Relaxed structures from a DFT study of F on C's site at the Si core of the Frank partial of vacancy type in SiC (P63mc)

They can include metastable forms and reference structures, such as a clean host or a free molecule. Learned potentials proposed many of the starting structures, and made any amorphous part.

The defect in the perfect supercell (C383FSi384, charge +1), relaxed in r2SCAN:
768
Lattice="15.992 -20.1532 0 15.992 20.1532 0 0 0 12.3107" pbc="T T T"
F 16.68 -18.783 0
C 17.752 -15.785 0
Si 15.967 -15.104 0
C 10.651 -13.22 0
C 15.995 -13.223 0
C 21.322 -13.228 0
Si 14.209 -12.586 0
Si 19.547 -12.596 0
C 8.88 -10.698 0
C 14.214 -10.696 0
C 19.544 -10.703 0
Si 10.655 -10.071 0
Si 15.991 -10.072 0
Si 21.322 -10.077 0
C 10.659 -8.185 0
C 15.992 -8.187 0
C 21.322 -8.189 0
Si 7.109 -7.56 0
Si 12.437 -7.555 0
Si 17.769 -7.556 0
Si 23.099 -7.558 0
C 7.112 -5.666 0
C 12.439 -5.661 0
C 17.769 -5.663 0
C 23.099 -5.663 0
Si 5.337 -5.048 0
Si 10.663 -5.039 0
Si 15.992 -5.038 0
Si 21.322 -5.039 0
Si 26.651 -5.04 0
C 5.338 -3.157 0
C 10.664 -3.15 0
C 15.992 -3.15 0
C 21.322 -3.151 0
C 26.653 -3.149 0
Si 3.565 -2.54 0
Si 8.889 -2.521 0
Si 14.216 -2.519 0
Si 19.544 -2.52 0
Si 24.872 -2.52 0
C 3.568 -0.638 0
C 8.888 -0.626 0
C 14.215 -0.625 0
C 19.543 -0.625 0
C 24.872 -0.625 0
C 30.243 -0.594 0
Si 5.35 -0.007 0
Si 10.666 -0.001 0
Si 15.992 -0.001 0
Si 21.318 -0.001 0
Si 26.643 0.003 0
C 5.351 1.885 0
C 10.664 1.888 0
C 15.99 1.887 0
C 21.316 1.887 0
C 26.617 1.891 0
Si 2.045 2.533 0
Si 7.128 2.519 0
Si 12.441 2.519 0
Si 17.766 2.518 0
Si 23.088 2.52 0
Si 28.372 2.528 0
C 7.111 4.413 0
C 12.438 4.414 0
C 17.766 4.413 0
C 23.092 4.415 0
C 28.412 4.424 0
Si 5.338 5.041 0
Si 10.663 5.038 0
Si 15.99 5.037 0
Si 21.316 5.038 0
Si 26.634 5.047 0
C 10.66 6.926 0
C 15.989 6.926 0
C 21.318 6.926 0
Si 8.885 7.558 0
Si 14.213 7.556 0
Si 19.541 7.555 0
Si 24.866 7.562 0
C 8.883 9.452 0
C 14.213 9.451 0
C 19.543 9.45 0
Si 10.66 10.075 0
Si 15.99 10.072 0
Si 21.321 10.072 0
C 10.66 11.965 0
C 15.991 11.962 0
C 21.324 11.96 0
Si 12.437 12.593 0
Si 17.769 12.586 0
C 12.438 14.491 0
C 17.772 14.484 0
Si 15.994 15.097 0
C 16.003 17 0
Si 14.213 17.616 0
Si 16.073 19.838 0
Si 14.973 -17.535 1.468
C 15.072 -15.677 1.549
Si 13.292 -15.083 1.542
C 13.312 -13.207 1.538
C 18.653 -13.234 1.535
Si 11.536 -12.582 1.539
Si 16.878 -12.589 1.54
C 11.544 -10.693 1.539
C 16.88 -10.699 1.539
C 22.21 -10.702 1.539
Si 13.323 -10.072 1.539
Si 18.657 -10.075 1.539
C 7.995 -8.189 1.54
C 13.325 -8.186 1.539
C 18.657 -8.189 1.539
C 23.987 -8.189 1.539
Si 9.772 -7.556 1.54
Si 15.103 -7.555 1.539
Si 20.434 -7.557 1.539
Si 25.764 -7.558 1.539
C 9.774 -5.662 1.539
C 15.104 -5.662 1.539
C 20.434 -5.663 1.539
C 25.764 -5.662 1.539
Si 7.999 -5.042 1.54
Si 13.328 -5.038 1.539
Si 18.657 -5.039 1.539
Si 23.986 -5.04 1.539
C 2.683 -3.172 1.543
C 8 -3.152 1.539
C 13.328 -3.15 1.539
C 18.657 -3.151 1.539
C 23.987 -3.151 1.539
C 29.321 -3.146 1.537
Si 6.227 -2.525 1.54
Si 11.552 -2.519 1.539
Si 16.88 -2.519 1.539
Si 22.208 -2.52 1.539
Si 27.538 -2.517 1.538
C 6.226 -0.628 1.541
C 11.551 -0.625 1.539
C 16.879 -0.625 1.539
C 22.208 -0.625 1.539
C 27.546 -0.621 1.533
Si 8.005 -0.003 1.54
Si 13.329 -0.001 1.539
Si 18.655 -0.001 1.539
Si 23.981 0 1.539
Si 29.315 0.013 1.547
C 8.004 1.887 1.542
C 13.327 1.888 1.539
C 18.654 1.887 1.539
C 23.974 1.888 1.541
C 29.253 1.896 1.54
Si 9.781 2.519 1.54
Si 15.103 2.519 1.539
Si 20.428 2.519 1.539
Si 25.742 2.523 1.543
C 4.445 4.412 1.54
C 9.774 4.413 1.539
C 15.102 4.413 1.539
C 20.43 4.413 1.539
C 25.754 4.417 1.54
Si 8 5.039 1.54
Si 13.326 5.037 1.539
Si 18.653 5.037 1.539
Si 23.977 5.04 1.54
C 7.995 6.926 1.539
C 13.325 6.926 1.539
C 18.654 6.925 1.539
C 23.981 6.928 1.54
Si 6.221 7.559 1.54
Si 11.549 7.557 1.539
Si 16.878 7.555 1.539
Si 22.205 7.557 1.54
C 11.548 9.452 1.539
C 16.878 9.45 1.539
C 22.208 9.451 1.54
Si 7.996 10.076 1.539
Si 13.325 10.074 1.539
Si 18.656 10.071 1.539
Si 23.984 10.077 1.54
C 13.325 11.964 1.539
C 18.658 11.961 1.54
Si 15.102 12.589 1.539
Si 20.437 12.587 1.539
C 15.104 14.487 1.54
C 20.441 14.481 1.539
Si 13.326 15.11 1.538
Si 18.667 15.093 1.541
Si 18.658 -15.116 1.552
C 0.925 -0.691 1.571
Si 2.703 -0.03 1.551
C 2.727 1.874 1.563
Si 4.498 2.52 1.558
Si 16.903 17.574 1.568
C 15.977 -18.257 2.981
Si 17.762 -17.627 3.063
C 17.759 -15.738 3.075
Si 15.983 -15.096 3.085
C 10.654 -13.222 3.078
C 15.99 -13.216 3.08
C 21.322 -13.227 3.078
Si 14.209 -12.586 3.079
Si 19.545 -12.597 3.079
C 8.881 -10.699 3.078
C 14.213 -10.696 3.078
C 19.544 -10.704 3.077
Si 10.657 -10.073 3.079
Si 15.99 -10.073 3.079
Si 21.322 -10.077 3.078
C 10.66 -8.186 3.079
C 15.991 -8.187 3.078
C 21.322 -8.19 3.078
Si 7.108 -7.56 3.079
Si 12.437 -7.555 3.078
Si 17.768 -7.556 3.078
Si 23.099 -7.558 3.078
C 7.11 -5.665 3.079
C 12.439 -5.662 3.078
C 17.769 -5.663 3.078
C 23.099 -5.663 3.078
Si 5.336 -5.046 3.079
Si 10.663 -5.039 3.078
Si 15.992 -5.038 3.078
Si 21.322 -5.039 3.078
Si 26.652 -5.039 3.077
C 5.338 -3.156 3.08
C 10.664 -3.151 3.078
C 15.993 -3.15 3.078
C 21.322 -3.151 3.078
C 26.654 -3.148 3.077
Si 3.566 -2.533 3.085
Si 8.889 -2.521 3.079
Si 14.216 -2.519 3.078
Si 19.544 -2.52 3.078
Si 24.874 -2.519 3.077
C 3.569 -0.635 3.088
C 8.888 -0.626 3.079
C 14.216 -0.625 3.078
C 19.544 -0.625 3.078
C 24.875 -0.624 3.076
C 30.208 -0.623 3.073
Si 5.347 -0.007 3.084
Si 10.666 -0.001 3.079
Si 15.992 -0.001 3.078
Si 21.319 -0.001 3.078
Si 26.648 0.002 3.078
Si 31.977 0 3.064
C 5.352 1.883 3.092
C 10.664 1.887 3.079
C 15.991 1.887 3.078
C 21.316 1.887 3.079
C 26.633 1.891 3.082
Si 7.125 2.519 3.085
Si 12.441 2.519 3.078
Si 17.766 2.518 3.078
Si 23.089 2.52 3.08
Si 28.399 2.529 3.087
C 7.109 4.413 3.079
C 12.438 4.413 3.078
C 17.766 4.413 3.078
C 23.093 4.414 3.079
C 28.415 4.421 3.08
Si 5.335 5.041 3.082
Si 10.663 5.038 3.078
Si 15.99 5.037 3.078
Si 21.316 5.037 3.078
Si 26.638 5.045 3.08
C 10.66 6.926 3.078
C 15.989 6.925 3.078
C 21.318 6.926 3.078
Si 8.885 7.558 3.078
Si 14.213 7.556 3.078
Si 19.541 7.555 3.078
Si 24.868 7.561 3.079
C 8.883 9.452 3.078
C 14.213 9.451 3.078
C 19.544 9.45 3.078
Si 10.66 10.076 3.078
Si 15.99 10.072 3.078
Si 21.32 10.073 3.079
C 10.66 11.965 3.078
C 15.991 11.962 3.078
C 21.323 11.962 3.079
Si 12.437 12.594 3.078
Si 17.769 12.588 3.079
C 12.438 14.492 3.077
C 17.77 14.484 3.079
Si 15.99 15.097 3.084
C 15.989 16.985 3.088
Si 14.215 17.63 3.079
Si 15.095 -17.629 4.587
C 15.098 -15.738 4.612
Si 13.318 -15.11 4.616
Si 18.655 -15.114 4.618
C 13.322 -13.224 4.616
C 18.654 -13.228 4.616
Si 11.543 -12.591 4.617
Si 16.878 -12.589 4.619
C 11.547 -10.698 4.616
C 16.879 -10.698 4.618
C 22.21 -10.702 4.617
Si 13.324 -10.073 4.617
Si 18.656 -10.076 4.617
C 7.995 -8.189 4.617
C 13.326 -8.187 4.617
C 18.657 -8.189 4.616
C 23.987 -8.188 4.617
Si 9.772 -7.557 4.617
Si 15.103 -7.555 4.617
Si 20.434 -7.557 4.617
Si 25.764 -7.557 4.617
C 9.774 -5.662 4.617
C 15.104 -5.662 4.617
C 20.434 -5.663 4.617
C 25.765 -5.662 4.616
Si 7.999 -5.041 4.617
Si 13.328 -5.038 4.617
Si 18.657 -5.039 4.617
Si 23.987 -5.039 4.617
C 2.665 -3.152 4.618
C 8 -3.152 4.617
C 13.328 -3.15 4.617
C 18.657 -3.151 4.617
C 23.988 -3.15 4.617
C 29.319 -3.149 4.616
Si 6.226 -2.524 4.619
Si 11.553 -2.52 4.617
Si 16.88 -2.519 4.617
Si 22.209 -2.519 4.617
Si 27.54 -2.518 4.616
C 0.883 -0.616 4.609
C 6.226 -0.628 4.621
C 11.553 -0.625 4.617
C 16.88 -0.625 4.617
C 22.209 -0.625 4.617
C 27.541 -0.622 4.615
Si 2.664 -0.001 4.617
Si 8.004 -0.003 4.619
Si 13.329 -0.001 4.617
Si 18.655 -0.001 4.617
Si 23.984 0 4.617
Si 29.314 0.001 4.616
C 2.654 1.888 4.608
C 8.003 1.886 4.621
C 13.328 1.888 4.617
C 18.653 1.887 4.617
C 23.979 1.888 4.619
C 29.314 1.891 4.609
Si 4.441 2.519 4.617
Si 9.78 2.519 4.619
Si 15.104 2.519 4.617
Si 20.428 2.519 4.617
Si 25.751 2.522 4.621
C 4.439 4.413 4.615
C 9.773 4.413 4.617
C 15.102 4.413 4.617
C 20.429 4.413 4.617
C 25.756 4.416 4.619
Si 7.998 5.039 4.618
Si 13.326 5.037 4.617
Si 18.653 5.037 4.617
Si 23.979 5.039 4.618
C 7.995 6.926 4.617
C 13.325 6.926 4.617
C 18.654 6.925 4.617
C 23.983 6.927 4.617
Si 6.22 7.559 4.618
Si 11.549 7.557 4.617
Si 16.878 7.555 4.617
Si 22.206 7.557 4.617
C 11.548 9.452 4.617
C 16.878 9.45 4.617
C 22.209 9.451 4.617
Si 7.995 10.076 4.617
Si 13.325 10.074 4.617
Si 18.655 10.072 4.617
Si 23.985 10.076 4.617
C 13.325 11.964 4.617
C 18.657 11.962 4.617
Si 15.101 12.589 4.618
Si 20.434 12.592 4.617
C 15.101 14.485 4.62
C 20.434 14.488 4.617
Si 13.325 15.112 4.617
Si 18.658 15.108 4.618
Si 16.88 17.633 4.618
Si 15.987 -20.15 6.155
C 15.985 -18.262 6.155
Si 17.763 -17.634 6.155
C 17.764 -15.741 6.155
Si 15.987 -15.116 6.155
C 10.657 -13.225 6.155
C 15.988 -13.228 6.155
C 21.321 -13.228 6.155
Si 14.211 -12.592 6.155
Si 19.545 -12.595 6.155
C 8.882 -10.7 6.155
C 14.213 -10.699 6.155
C 19.545 -10.702 6.155
Si 10.658 -10.075 6.155
Si 15.99 -10.073 6.155
Si 21.322 -10.076 6.155
C 10.661 -8.187 6.155
C 15.991 -8.187 6.155
C 21.322 -8.189 6.155
Si 7.107 -7.559 6.155
Si 12.437 -7.555 6.155
Si 17.768 -7.557 6.155
Si 23.099 -7.557 6.155
C 7.108 -5.663 6.155
C 12.439 -5.662 6.155
C 17.769 -5.663 6.155
C 23.099 -5.663 6.155
Si 5.332 -5.043 6.155
Si 10.664 -5.039 6.155
Si 15.992 -5.038 6.155
Si 21.322 -5.039 6.155
Si 26.652 -5.039 6.155
C 5.332 -3.152 6.155
C 10.665 -3.151 6.155
C 15.993 -3.151 6.155
C 21.322 -3.151 6.155
C 26.654 -3.149 6.155
Si 3.556 -2.522 6.155
Si 8.89 -2.521 6.155
Si 14.217 -2.519 6.155
Si 19.545 -2.52 6.155
Si 24.875 -2.519 6.155
C 3.551 -0.624 6.155
C 8.89 -0.627 6.155
C 14.216 -0.625 6.155
C 19.544 -0.625 6.155
C 24.876 -0.623 6.155
C 30.205 -0.622 6.155
Si 5.333 -0.003 6.155
Si 10.667 -0.001 6.155
Si 15.992 -0.001 6.155
Si 21.319 -0.001 6.155
Si 26.65 0.002 6.155
C 5.326 1.886 6.155
C 10.666 1.887 6.155
C 15.99 1.887 6.155
C 21.316 1.887 6.155
C 26.651 1.89 6.155
Si 7.11 2.519 6.155
Si 12.442 2.519 6.155
Si 17.766 2.518 6.155
Si 23.089 2.519 6.155
Si 28.427 2.523 6.155
C 7.106 4.413 6.155
C 12.438 4.414 6.155
C 17.766 4.413 6.155
C 23.092 4.414 6.155
C 28.426 4.416 6.155
Si 5.33 5.038 6.155
Si 10.663 5.038 6.155
Si 15.99 5.037 6.155
Si 21.316 5.037 6.155
Si 26.645 5.041 6.155
C 10.66 6.926 6.155
C 15.989 6.925 6.155
C 21.318 6.926 6.155
Si 8.885 7.558 6.155
Si 14.213 7.556 6.155
Si 19.542 7.556 6.155
Si 24.871 7.559 6.155
C 8.883 9.452 6.155
C 14.213 9.451 6.155
C 19.544 9.45 6.155
Si 10.66 10.076 6.155
Si 15.99 10.072 6.155
Si 21.32 10.074 6.155
C 10.66 11.965 6.155
C 15.991 11.961 6.155
C 21.322 11.963 6.155
Si 12.436 12.594 6.155
Si 17.768 12.591 6.155
C 12.437 14.491 6.155
C 17.768 14.488 6.155
Si 15.992 15.11 6.155
C 15.992 17.005 6.155
Si 14.214 17.635 6.155
Si 15.095 -17.629 7.724
C 15.098 -15.738 7.699
Si 13.318 -15.11 7.695
Si 18.655 -15.114 7.693
C 13.322 -13.224 7.695
C 18.654 -13.228 7.695
Si 11.543 -12.591 7.694
Si 16.878 -12.589 7.692
C 11.547 -10.698 7.695
C 16.879 -10.698 7.693
C 22.21 -10.702 7.694
Si 13.324 -10.073 7.694
Si 18.656 -10.076 7.694
C 7.995 -8.189 7.694
C 13.326 -8.187 7.694
C 18.657 -8.189 7.695
C 23.987 -8.188 7.694
Si 9.772 -7.557 7.694
Si 15.103 -7.555 7.694
Si 20.434 -7.557 7.694
Si 25.764 -7.557 7.694
C 9.774 -5.662 7.694
C 15.104 -5.662 7.694
C 20.434 -5.663 7.694
C 25.765 -5.662 7.695
Si 7.999 -5.041 7.694
Si 13.328 -5.038 7.694
Si 18.657 -5.039 7.694
Si 23.987 -5.039 7.694
C 2.665 -3.152 7.693
C 8 -3.152 7.693
C 13.328 -3.15 7.694
C 18.657 -3.151 7.694
C 23.988 -3.15 7.694
C 29.319 -3.149 7.695
Si 6.226 -2.524 7.692
Si 11.553 -2.52 7.694
Si 16.88 -2.519 7.694
Si 22.209 -2.519 7.694
Si 27.54 -2.518 7.695
C 0.883 -0.616 7.702
C 6.226 -0.628 7.69
C 11.553 -0.625 7.694
C 16.88 -0.625 7.694
C 22.209 -0.625 7.694
C 27.541 -0.622 7.696
Si 2.664 -0.001 7.694
Si 8.004 -0.003 7.692
Si 13.329 -0.001 7.694
Si 18.655 -0.001 7.694
Si 23.984 0 7.694
Si 29.314 0.001 7.695
C 2.654 1.888 7.703
C 8.003 1.886 7.69
C 13.328 1.888 7.694
C 18.653 1.887 7.694
C 23.979 1.888 7.692
C 29.314 1.891 7.702
Si 4.441 2.519 7.694
Si 9.78 2.519 7.692
Si 15.104 2.519 7.694
Si 20.428 2.519 7.694
Si 25.751 2.522 7.69
C 4.439 4.413 7.696
C 9.773 4.413 7.694
C 15.102 4.413 7.694
C 20.429 4.413 7.694
C 25.756 4.416 7.692
Si 7.998 5.039 7.693
Si 13.326 5.037 7.694
Si 18.653 5.037 7.694
Si 23.979 5.039 7.693
C 7.995 6.926 7.694
C 13.325 6.926 7.694
C 18.654 6.925 7.694
C 23.983 6.927 7.694
Si 6.22 7.559 7.693
Si 11.549 7.557 7.694
Si 16.878 7.555 7.694
Si 22.206 7.557 7.694
C 11.548 9.452 7.694
C 16.878 9.45 7.694
C 22.209 9.451 7.694
Si 7.995 10.076 7.694
Si 13.325 10.074 7.694
Si 18.655 10.072 7.694
Si 23.985 10.076 7.694
C 13.325 11.964 7.694
C 18.657 11.962 7.693
Si 15.101 12.589 7.692
Si 20.434 12.592 7.694
C 15.101 14.485 7.691
C 20.434 14.488 7.694
Si 13.325 15.112 7.693
Si 18.658 15.108 7.693
Si 16.88 17.633 7.693
Si 17.762 -17.627 9.248
C 17.759 -15.738 9.236
Si 15.983 -15.096 9.226
C 10.654 -13.222 9.233
C 15.99 -13.216 9.231
C 21.322 -13.227 9.233
Si 14.209 -12.586 9.232
Si 19.545 -12.597 9.232
C 8.881 -10.699 9.233
C 14.213 -10.696 9.233
C 19.544 -10.704 9.234
Si 10.657 -10.073 9.232
Si 15.99 -10.073 9.232
Si 21.322 -10.077 9.233
C 10.66 -8.186 9.232
C 15.991 -8.187 9.233
C 21.322 -8.19 9.233
Si 7.108 -7.56 9.232
Si 12.437 -7.555 9.233
Si 17.768 -7.556 9.233
Si 23.099 -7.558 9.233
C 7.11 -5.665 9.232
C 12.439 -5.662 9.233
C 17.769 -5.663 9.233
C 23.099 -5.663 9.233
Si 5.336 -5.046 9.232
Si 10.663 -5.039 9.233
Si 15.992 -5.038 9.233
Si 21.322 -5.039 9.233
Si 26.652 -5.039 9.233
C 5.338 -3.156 9.231
C 10.664 -3.151 9.233
C 15.993 -3.15 9.233
C 21.322 -3.151 9.233
C 26.654 -3.148 9.234
Si 3.566 -2.532 9.226
Si 8.889 -2.521 9.232
Si 14.216 -2.519 9.233
Si 19.544 -2.52 9.233
Si 24.874 -2.519 9.234
C 3.569 -0.635 9.223
C 8.888 -0.626 9.232
C 14.216 -0.625 9.233
C 19.544 -0.625 9.233
C 24.875 -0.624 9.235
C 30.208 -0.623 9.238
Si 5.347 -0.007 9.227
Si 10.666 -0.001 9.232
Si 15.992 -0.001 9.233
Si 21.319 -0.001 9.233
Si 26.648 0.002 9.233
Si 31.977 0 9.247
C 5.352 1.883 9.219
C 10.664 1.887 9.232
C 15.991 1.887 9.233
C 21.316 1.887 9.232
C 26.632 1.89 9.228
Si 7.125 2.519 9.226
Si 12.441 2.519 9.233
Si 17.766 2.518 9.233
Si 23.089 2.52 9.231
Si 28.398 2.529 9.224
C 7.109 4.413 9.232
C 12.438 4.413 9.233
C 17.766 4.413 9.233
C 23.093 4.414 9.232
C 28.415 4.421 9.231
Si 5.335 5.041 9.229
Si 10.663 5.038 9.232
Si 15.99 5.037 9.233
Si 21.316 5.037 9.232
Si 26.638 5.045 9.231
C 10.66 6.926 9.233
C 15.989 6.925 9.233
C 21.318 6.926 9.233
Si 8.885 7.558 9.233
Si 14.213 7.556 9.233
Si 19.541 7.555 9.233
Si 24.868 7.561 9.232
C 8.883 9.452 9.233
C 14.213 9.451 9.233
C 19.544 9.45 9.233
Si 10.66 10.076 9.233
Si 15.99 10.072 9.233
Si 21.32 10.073 9.232
C 10.66 11.965 9.233
C 15.991 11.962 9.232
C 21.323 11.962 9.232
Si 12.437 12.594 9.233
Si 17.769 12.588 9.232
C 12.438 14.492 9.234
C 17.77 14.484 9.232
Si 15.99 15.097 9.227
C 15.989 16.985 9.223
Si 14.215 17.63 9.232
C 15.977 -18.257 9.33
C 0.925 -0.691 10.74
C 2.727 1.874 10.748
Si 16.903 17.574 10.742
Si 14.973 -17.535 10.843
C 15.072 -15.677 10.762
Si 13.292 -15.083 10.769
Si 18.658 -15.116 10.759
C 13.312 -13.207 10.772
C 18.653 -13.234 10.776
Si 11.536 -12.582 10.772
Si 16.878 -12.589 10.771
C 11.544 -10.693 10.772
C 16.88 -10.699 10.772
C 22.21 -10.702 10.772
Si 13.323 -10.072 10.772
Si 18.657 -10.075 10.772
C 7.995 -8.189 10.771
C 13.325 -8.186 10.772
C 18.657 -8.189 10.772
C 23.987 -8.189 10.772
Si 9.772 -7.556 10.771
Si 15.103 -7.555 10.772
Si 20.434 -7.557 10.772
Si 25.764 -7.558 10.772
C 9.774 -5.662 10.772
C 15.104 -5.662 10.772
C 20.434 -5.663 10.772
C 25.764 -5.662 10.772
Si 7.999 -5.042 10.771
Si 13.328 -5.038 10.772
Si 18.657 -5.039 10.772
Si 23.986 -5.04 10.772
C 2.683 -3.172 10.768
C 8 -3.152 10.772
C 13.328 -3.15 10.772
C 18.657 -3.151 10.772
C 23.987 -3.151 10.772
C 29.321 -3.146 10.774
Si 6.227 -2.525 10.771
Si 11.552 -2.519 10.772
Si 16.88 -2.519 10.772
Si 22.208 -2.52 10.772
Si 27.538 -2.518 10.773
C 6.226 -0.628 10.77
C 11.551 -0.625 10.772
C 16.879 -0.625 10.772
C 22.207 -0.625 10.772
C 27.546 -0.621 10.777
Si 2.703 -0.03 10.76
Si 8.005 -0.003 10.771
Si 13.329 -0.001 10.772
Si 18.655 -0.001 10.772
Si 23.981 0 10.772
Si 29.315 0.013 10.764
C 8.004 1.887 10.769
C 13.327 1.888 10.772
C 18.654 1.887 10.772
C 23.974 1.888 10.77
C 29.253 1.896 10.771
Si 4.498 2.52 10.753
Si 9.781 2.519 10.771
Si 15.103 2.519 10.772
Si 20.428 2.519 10.771
Si 25.742 2.523 10.768
C 4.445 4.412 10.771
C 9.774 4.413 10.772
C 15.102 4.413 10.772
C 20.43 4.413 10.772
C 25.753 4.418 10.771
Si 8 5.039 10.771
Si 13.326 5.037 10.772
Si 18.653 5.037 10.772
Si 23.977 5.04 10.771
C 7.995 6.926 10.772
C 13.325 6.926 10.772
C 18.654 6.925 10.772
C 23.981 6.928 10.771
Si 6.221 7.559 10.771
Si 11.549 7.557 10.772
Si 16.878 7.555 10.772
Si 22.205 7.557 10.771
C 11.548 9.452 10.772
C 16.878 9.45 10.772
C 22.208 9.451 10.771
Si 7.996 10.076 10.772
Si 13.325 10.074 10.772
Si 18.656 10.071 10.772
Si 23.984 10.077 10.771
C 13.325 11.964 10.772
C 18.658 11.961 10.771
Si 15.102 12.589 10.772
Si 20.437 12.587 10.772
C 15.104 14.487 10.771
C 20.441 14.481 10.772
Si 13.326 15.11 10.773
Si 18.667 15.093 10.77
